Computed values

VMnO4 in Cmcm, orthorhombic
functional: r²SCAN+U
hole effective mass along c: 0.88 m0
hole mass along the a-axis: 2.1 m0
b-axis hole effective mass: 19 m0

MoCs2O2S2 in P21/c, monoclinic
functional: r²SCAN+rVV10
valence-band hole effective mass at an angle of 28° to the reciprocal axis a*: 2.7 m0
b-axis hole effective mass: 6.7 m0
hole effective mass at 8° from [10−1]: 21 m0

Li7VN4 in P42/nmc
functional: r²SCAN
hole effective mass in the ab plane: 1.0 m0
hole effective mass along c: 2.7 m0

Bi2Ag3K3 in R-3m, rhombohedral
functional: r²SCAN+rVV10
hole effective mass in the ab plane: 1.2 m0
hole effective mass along c: 0.49 m0

GaCr5 in Cmmm, orthorhombic
functional: r²SCAN
hole effective mass along c: 0.62 m0
hole mass along the a-axis: 0.77 m0
b-axis hole effective mass: 12 m0

tialite (TiAl2O5)
functional: r²SCAN
hole effective mass along c: 0.71 m0
b-axis hole effective mass: 1.2 m0
hole mass along the a-axis: 3.0 m0

Ag6Si2O7 in P21, monoclinic
functional: r²SCAN
hole mass along the a-axis: 2.4 m0
b-axis hole effective mass: 4.5 m0
hole effective mass mh* normal to the (001) plane: 11 m0

NaGa(CO3)2 in R-3
functional: r²SCAN
hole effective mass in the ab plane: 4.0 m0